Simulation summary

AlSc$_3$N$_4$ (R$\bar{3}$m), -1.5% uniaxial strain along [11-20], other dimensions held by LAK => harmonic average of the effective mass of holes over crystal directions 0.431 m_e
MnZnSe2 (C2/m) by GGA-PBEsol => volume per atom 19 Å^3/atom
beryllia (BeO) (P4$_2$/mnm) by GGA-PBEsol => CBM effective mass 0.58 m_e
PtAu (P-6m2), +1.5% biaxial strain in the (0001) plane by GGA-PBE => average Fermi velocity 6.702 10⁵ m/s